DFT results

Ba2MgO2Cl2 in C2/m / r²SCAN+D3(BJ)-ATM / theoretical band gap: 4.4 eV
copper silver chloride (Cu3AgCl4) in I-42m, no. 121, +1.6% biaxial strain in the (001) plane, other dimensions held / DFT-PBEsol / theoretical band gap: 0.3 eV